Task: estimate the r2SCAN meta-GGA result for MgTi2Pt2 (P4/mbm).
Answer: size of the Ti NMR quadrupolar coupling CQ 20.4 MHz and highest-frequency Ti NQR line 3.93 MHz

Task: estimate the r2SCAN meta-GGA result for Am2PoO2 (I4/mmm).
Answer: density of states at the Fermi energy including spin-orbit interaction 1.01 per eV per atom

Q: What does r2SCAN+rVV10 give for Mo3KS3 (P6_3/m)?
A: The electron occupation of the 3p subshell per potassium atom is 6.0, the band center ε_3p − EF of occupied K states is -14.99 eV, the electron occupation of the 4d subshell per molybdenum atom is 5.1, the band center ε_4d − EF of occupied Mo states is -3.42 eV, the electron occupation of the 3p subshell per sulfur atom is 4.7 and the band center ε_3p − EF of occupied S states is -4.49 eV.

Task: estimate the r2SCAN+rVV10 result for C10H9Cl2NO3 (P-1).
Answer: energy separation between the two highest valence bands 0.00 eV

Task: estimate the r2SCAN meta-GGA result for ordered Mg2Ge0.5Si0.5 (R-3m).
Answer: energy separation between the two highest valence bands 0.00 eV

Q: What does r2SCAN meta-GGA give for Sn3PtCa4 (Pmm2)?
A: The mean atoms-in-molecules (AIM) basin volume for Ca is 15.9 Å³, the mean atoms-in-molecules (AIM) basin volume for Pt is 40.4 Å³ and the mean atoms-in-molecules (AIM) basin volume for Sn is 42.3 Å³.

Q: What does r2SCAN meta-GGA give for GaZnZr4N2 (P-6m2) (remark: metallic, and in good metals electrons carry most of the heat)?
A: The bulk-to-shear modulus ratio is 1.62, the longitudinal sound velocity is 6.27 km/s, the vt is 3.65 km/s, the mean acoustic wave velocity is 4.05 km/s, the T_Debye is 477 K and the minimal lattice thermal conductivity (k_min) is 1.2 W/mK.

Q: What does HSE06 hybrid DFT give for CoTaSe4 (Pmn21)?
A: The calculated bandgap energy is 0.11 eV.

Task: estimate the r2SCAN+rVV10 shifted to the HSE06 gap result for Cs5OBrCl2 (Immm).
Answer: calculated excess of the optical onset over the energy gap 1.86 eV, photon energy at which the direct absorption coefficient reaches 10 μm⁻¹ 6.06 eV, absorption coefficient at 589 nm from direct transitions 0.019 per μm and ideal PCE at 0.5 μm absorber thickness (direct transitions only) 1.5 %

Task: estimate the r2SCAN meta-GGA result for CuHfSi2 (P4/nmm).
Answer: interband ε2 averaged over 800–2500 nm 24

Task: estimate the r2SCAN+rVV10 result for Ge2Te2S (Cmc21).
Answer: band center ε_5p − EF of occupied Te states -2.87 eV, electron occupation of the 3p subshell per sulfur atom 4.5 and band center ε_3p − EF of occupied S states -3.54 eV

Q: What does r2SCAN+rVV10 give for C10H14N4S2 (P2_1/c)?
A: The hole effective mass along a direction 5° from [10−1] is 1.3 m_e, the effective mass of holes at 23° to the bc-plane normal is 3.3 m_e and the mh* (∥ b) is 18 m_e.